Calculated properties

Ca5Ti4O13 (space group Cmc2_1) by LDA (remark: the same calculation in r2SCAN+rVV10 missed its lab check; functionals disagree over twofold along one direction; the cell is polar, so this may be a frozen ferroelectric's response) -> static dielectric constant (at 0 K) 99.4